First-principles data

Task: estimate the r²SCAN + spin-orbit coupling result for BaTaF7 [P2_1/c].
Answer: VB spin splitting 0.00 meV, valence-band spin-splitting coefficient α 0.00 eV Å, CB spin splitting 0.00 meV and conduction-band spin-splitting constant α 0.00 eV Å

Task: estimate the r²SCAN + spin-orbit coupling result for CrZr6I12 [R-3].
Answer: VB spin splitting 0.00 meV, valence-band spin-splitting coefficient α 0.00 eV Å, CB spin splitting 0.00 meV and conduction-band spin-splitting constant α 0.00 eV Å

Q: What does r²SCAN + spin-orbit coupling give for C12H15Cl2CoN4O [P-1]?
A: The VB spin splitting is 0.00 meV, the valence-band spin-splitting coefficient α is 0.00 eV Å, the CB spin splitting is 0.00 meV and the conduction-band spin-splitting constant α is 0.00 eV Å.

Q: What does r²SCAN + spin-orbit coupling give for Cs2Sc2TiS6 [C2/m]?
A: The VB spin splitting is 0.00 meV, the valence-band spin-splitting coefficient α is 0.00 eV Å, the CB spin splitting is 0.00 meV and the conduction-band spin-splitting constant α is 0.00 eV Å.